DFT (r2SCAN) gives orthorhombic IrRu4Ni (Amm2) a Fermi-level DOS including spin-orbit effects of 0.83 per eV per atom and a cohesive energy per atom with spin-orbit coupling (SOC) of 5.87 eV atom⁻¹.
DFT (r2SCAN) gives monoclinic Au6MgSc2 (C2/m) a Fermi-level DOS including spin-orbit effects of 0.45 per eV per atom.
DFT (r2SCAN) predicts that monoclinic Bi2CuPd8 (C2/m) has a Fermi-level DOS including spin-orbit effects of 0.49 per eV per atom.
DFT (r2SCAN) gives Y2TiPt2In3 (Amm2) a Fermi-level DOS including spin-orbit effects of 0.51 per eV per atom.
DFT (r2SCAN) gives tetragonal Sn2AgPtBa (P4/nmm) a Fermi-level DOS including spin-orbit effects of 0.45 per eV per atom.
DFT (r2SCAN) gives Cu5Au6Zn (P2/m) a Fermi-level DOS including spin-orbit effects of 0.29 per eV per atom.
DFT (r2SCAN) gives hexagonal Al3Cu2IrHf3 (P-62m) a Fermi-level DOS including spin-orbit effects of 0.61 per eV per atom and a cohesive energy per atom with spin-orbit coupling (SOC) of 5.42 eV atom⁻¹.
r2SCAN+U gives Cu2TaF8 (P-3m1) a Fermi-level DOS including spin-orbit effects of 0.14 per eV per atom.
DFT (r2SCAN) gives Au4GaSn (Cmc21) a Fermi-level DOS including spin-orbit effects of 0.35 per eV per atom.
DFT (r2SCAN) gives orthorhombic Ir13Ni3 (Amm2) a Fermi-level DOS including spin-orbit effects of 1.13 per eV per atom and a cohesive energy per atom with spin-orbit coupling (SOC) of 5.98 eV atom⁻¹.
r2SCAN+rVV10 predicts that monoclinic La6P2Te3S (C2/m) has a Fermi-level DOS including spin-orbit effects of 0.41 per eV per atom.
r2SCAN+rVV10 predicts that K3Cu2HgCl9 (C2/m) has a Fermi-level DOS including spin-orbit effects of 0.16 per eV per atom.
DFT (r2SCAN) gives tetragonal Ga3Ni12Ta (P4/mmm) a Fermi-level DOS including spin-orbit effects of 0.51 per eV per atom.
DFT (r2SCAN) predicts that monoclinic Au2PtCa2 (C2/m) has a Fermi-level DOS including spin-orbit effects of 0.28 per eV per atom.
DFT (r2SCAN) gives trigonal SnAu6La2 (P-3m1) a Fermi-level DOS including spin-orbit effects of 0.43 per eV per atom.
DFT (r2SCAN) gives monoclinic Eu2CaSbO6 (P21/c) a Fermi-level DOS including spin-orbit effects of 1.04 per eV per atom.
DFT (r2SCAN) gives tetragonal Ga4AuRh3La2 (P-4m2) a Fermi-level DOS including spin-orbit effects of 0.81 per eV per atom.
DFT (r2SCAN) gives tetragonal Os2TbLaP2O2 (P4mm) a Fermi-level DOS including spin-orbit effects of 0.17 per eV per atom.
DFT (r2SCAN) gives tetragonal In4Ag3PtBa2 (P-4m2) a Fermi-level DOS including spin-orbit effects of 0.55 per eV per atom.
DFT (r2SCAN) gives monoclinic Ag2AcF6 (C2/m) a Fermi-level DOS including spin-orbit effects of 0.33 per eV per atom.
DFT (r2SCAN) gives tetragonal IrFe5 (P4/mmm) a Fermi-level DOS including spin-orbit effects of 0.50 per eV per atom and a cohesive energy per atom with spin-orbit coupling (SOC) of 5.00 eV atom⁻¹.
DFT (r2SCAN) gives cubic PtBa2 (Fm-3m) a Fermi-level DOS including spin-orbit effects of 0.60 per eV per atom.
DFT (r2SCAN) gives tetragonal Au3Ca4As (I4/mmm) a Fermi-level DOS including spin-orbit effects of 0.36 per eV per atom.
r2SCAN+rVV10 gives monoclinic La4Sb3N2 (C2/m) a Fermi-level DOS including spin-orbit effects of 0.51 per eV per atom.
DFT (r2SCAN) predicts that orthorhombic AuPtNi14 (Amm2) has a Fermi-level DOS including spin-orbit effects of 0.90 per eV per atom.
DFT (r2SCAN) gives tetragonal Sn9YCa2 (P4/mmm) a Fermi-level DOS including spin-orbit effects of 0.39 per eV per atom.
DFT (r2SCAN) predicts that Ag5AuGa2 (Immm) has a Fermi-level DOS including spin-orbit effects of 0.29 per eV per atom.
DFT (r2SCAN) gives monoclinic Mn3Hf2Si4 (P21/c) a Fermi-level DOS including spin-orbit effects of 0.47 per eV per atom and a cohesive energy per atom with spin-orbit coupling (SOC) of 5.06 eV atom⁻¹.
DFT (r2SCAN) gives CaAu3In3 (Pmmn) a Fermi-level DOS including spin-orbit effects of 0.32 per eV per atom.
DFT (r2SCAN) predicts that monoclinic Pt8Ge2B (C2/m) has a Fermi-level DOS including spin-orbit effects of 0.37 per eV per atom.
DFT (r2SCAN) gives monoclinic In2IrLa8 (C2/m) a Fermi-level DOS including spin-orbit effects of 0.92 per eV per atom.
DFT (r2SCAN) predicts that tetragonal PtBa3O5 (P4/mbm) has a Fermi-level DOS including spin-orbit effects of 0.54 per eV per atom.